DFT results

CsBiHg2Br8 in #2 / r2SCAN+rVV10 / EFG Vzz (Cs) -6.16 ×10²¹ V/m² / EFG asymmetry (Cs) 0.32 / modulus of the cesium nuclear quadrupole coupling e²Qq/h 0.511 MHz / position of the highest-frequency peak in the cesium NQR spectrum 0.108 MHz / EFG Vzz (Bi) -13.0 ×10²¹ V/m² / EFG asymmetry (Bi) 0.44
ordered Cs0.5K1.5ZnH4 in #164 / r2SCAN meta-GGA / effective mass of holes in the a–b plane 3.6 m₀ / hole mass parallel to the c-axis 4.0 m₀